Computed values

Compound & Symmetry & Case & Functional & Theoretical band gap Eg [eV] & experiment \\
\hline
tetragonal ordered Ba0.25Sr0.75S & P4/mmm & (110) surface plane, 9.1 Å slab & HISS & 3.78 & - \\
monoclinic Bi4SnSiO10 & Cm & - & SOGGA & 2.31 & - \\
AlB2-type YB2 & - & (10-11) surface plane, 20.5 Å slab & DFT (r2SCAN) & 0.00 & bulk YB2 (P6/mmm): band gap = 0 eV (metallic, no gap) \\
trigonal NaLiV2S4 & P-3m1 & - & GW (G0W0@r²SCAN) & 0.83 & - \\
trigonal HfTi2Se6 & P-31m & sheet, N = 2 layers & HSEsol & 0.37 & - \\
MgZr2Pt & - & (110) film, around 12 Å in thickness & hybrid DFT (HSE06) & 0.00 & - \\
Rh2Co3 & R-3m & - & PBEsol+DMFT & 0.00 & - \\
hexagonal Mg3Ir2RhIn3 & P-62m & (10-10) surface plane, 6.6 Å slab & HISS & 0.00 & - \\